Calculated properties

compound & space group & case & theory & remark & result \\
\hline
ferroelectric orthorhombic hafnia & - & La dopant on a Hf site (La$_{\mathrm{Hf}}$), spin state with total moment 1 μB for defect charge 0 and 0 μB for defect charge -1 & HSE06 & the same atoms are lower as another defect; from an extrapolated curve; such barriers missed their lab check, and real ones can be far lower & classical electron-capture energy barrier from the crossing of the configuration-coordinate curves, initial charge 0 1.77 eV; E$_{b}$,p (classical, CC diagram, q = -1 before capture) 0.03 eV; Marcus barrier for hole capture in charge state -1 0.06 eV \\
4H-SiC & P63mc & Ge on Si's site next to S on C's site, on the hexagonal site of C and the hexagonal site of Si, net spin 1 μB at charge +1 and 0 μB at charge 0 & HISS & the pair isn't bound at some charges; from an extrapolated curve; such barriers missed their lab check, and real ones can be far lower & classical electron-capture energy barrier from the crossing of the configuration-coordinate curves, initial charge +1 0.00 eV \\
anatase titania & - & Cu dopant on a Ti site (Cu$_{\mathrm{Ti}}$), spin state with total moment 3 μB for defect charge 0 and 2 μB for defect charge -1 & r2SCAN & the same atoms are lower as another defect; from an extrapolated curve; such barriers missed their lab check, and real ones can be far lower & classical electron-capture energy barrier from the crossing of the configuration-coordinate curves, initial charge 0 0.63 eV; electron capture barrier from Marcus theory (initial charge state 0) 0.77 eV \\
monoclinic gallium(III) oxide & - & defect pair of an interstitial H atom and a N dopant on an O site (H$_{\mathrm{i}}$–N$_{\mathrm{O}}$), on O bonded to 3 Ga at 1.87 Å on average, magnetization 0 μB per cell at charge +2 and 1 μB per cell at charge +1, not the lowest-energy form at charge +1 & HSE06 & a lower electronic state was found; one charge is never the lowest (negative U); the pair isn't bound at some charges; the host also self-traps holes; such barriers missed their lab check, and real ones can be far lower & E$_{b}$,p (classical, CC diagram, q = +1 before capture) 0.27 eV \\
HfZrO$_{4}$ (HZO) & Pc & oxygen divacancy (V$_{\mathrm{O}}$–V$_{\mathrm{O}}$), two O sites: 2 Hf + 1 Zr at d̄ = 2.11 Å, and 2 Hf + 2 Zr at d̄ = 2.19 Å, M = 0 μB (q = +2), 1 μB (q = +1) & HISS & a lower electronic state was found; from an extrapolated curve; such barriers missed their lab check, and real ones can be far lower & classical electron-capture energy barrier from the crossing of the configuration-coordinate curves, initial charge +2 0.12 eV \\